Simulation summary

amorphous Si3N4 with surface densities of 4.3 NH2 and 4.3 NH per nm², inhibitor layer of butylamine (bound by BuNH2 → C4H11N*), in-plane cell area 1.16 nm²
functional: HSE06-D3(BJ)//r2SCAN+rVV10
remark: r2SCAN+rVV10 missed its lab check on layers' densities and losses; another form might fill its gaps; one patch of a glass that a learned potential made; sensitive to the site; the slab has a lower form
reaction energy per added molecule (from 0.9 to 1.7 per nm²): -0.67 eV
reaction energy per added molecule (from 1.7 to 2.6 per nm²): 0.42 eV

anatase-type TiO2 with a clean exposed (101) plane, ordered monolayer of the phosphonic acid C4H11O3P (R-PO(OH)2 → RPO3H* + H*, R = butyl, H* on a surface anion)
functional: BEEF-vdW on rev-vdW-DF2 geometries
remark: not checked against measurements; a small difference, which magnifies errors
reaction energy per added molecule (on going from 2.58 to 3.45 per nm², negative if favourable): -2.1 eV

wurtzite CoO(0001) with 5.7 bridging OH per nm² (a model of cobalt's native oxide), inhibitor layer of acetic acid (bound by AcOH + OH* → C2H3O2* + H2O), 1.40 nm² cell
functional: HSE06-D3(BJ)//r2SCAN+rVV10
remark: r2SCAN+rVV10 missed its lab check on layers' densities and losses
reaction energy per added molecule (from 4.3 to 5 per nm²): -1.01 eV
reaction energy per added molecule (from 5 to 5.7 per nm²): -0.93 eV

clean (-111) surface of monoclinic HfO2, ordered monolayer of the phosphonic acid C4H11O3P (R-PO(OH)2 → RPO3H* + H*, R = butyl, H* on a surface anion)
functional: BEEF-vdW on rev-vdW-DF2 geometries
remark: not checked against measurements; a small difference, which magnifies errors; at one density or more, a proton has passed between the heads, so the equation gives their average form; at one density or more, protons moved, so the layer isn't quite the equation's product
reaction energy per added molecule (on going from 2.29 to 4.58 per nm², negative if favourable): -1.4 eV

bare (110) face of tungsten, inhibitor layer of 1,2,4-triazole (bound by triazole → C2H3N3*), in-plane cell area 1.48 nm²
functional: optB88-vdW//r2SCAN+rVV10
remark: r2SCAN+rVV10 missed its lab check on layers' densities and losses; sensitive to the site
reaction energy per added molecule (from 0 to 0.7 per nm²): -4.90 eV
reaction energy per added molecule (from 0.7 to 1.3 per nm²): -4.52 eV
reaction energy per added molecule (from 1.3 to 2 per nm²): -4.31 eV
reaction energy per added molecule (from 2 to 2.7 per nm²): -4.00 eV
reaction energy per added molecule (from 2.7 to 3.4 per nm²): -2.81 eV

bare Ru(0001), inhibitor layer of 1,3-dimethylimidazol-2-ylidene (bound by IMe → C5H7N2* + ½ H2), 1.57 nm² cell
functional: RPBE//r2SCAN+rVV10
remark: r2SCAN+rVV10 missed its lab check on layers' densities and losses
reaction energy per added molecule (from 0 to 0.6 per nm²): -1.07 eV
reaction energy per added molecule (from 0.6 to 1.3 per nm²): -0.53 eV
reaction energy per added molecule (from 1.3 to 1.9 per nm²): -0.82 eV
reaction energy per added molecule (from 1.9 to 2.5 per nm²): -0.24 eV
reaction energy per added molecule (from 2.5 to 3.2 per nm²): 0.80 eV
reaction energy per added molecule (from 3.2 to 3.8 per nm²): 2.15 eV

bare α-Al2O3(0001), ordered monolayer of the thiol C6H5F9S (R-SH → RS* + H*, R = 1H,1H,2H,2H-perfluorohexyl, H* on a surface anion)
functional: r2SCAN+rVV10 on rev-vdW-DF2 geometries
remark: not checked against measurements; a small difference, which magnifies errors
reaction energy per added molecule (on going from 2.04 to 2.56 per nm², negative if favourable): -2.4 eV
reaction energy per added molecule (on going from 2.56 to 3.41 per nm², negative if favourable): -1.3 eV

α-quartz SiO2(0001) surface with a geminal silanol density of 9.7 nm⁻², ordered monolayer of the silanetriol C11H24O3Si (O-H* + R-Si(OH)3 → O-Si(OH)2R* + H2O, R = undec-10-enyl)
functional: optB88-vdW on rev-vdW-DF2 geometries
remark: not checked against measurements; the silanes aren't cross-linked; a small difference, which magnifies errors; at one density or more, includes a rearrangement of the surface
reaction energy per added molecule (on going from 3.25 to 4.87 per nm², negative if favourable): -2.0 eV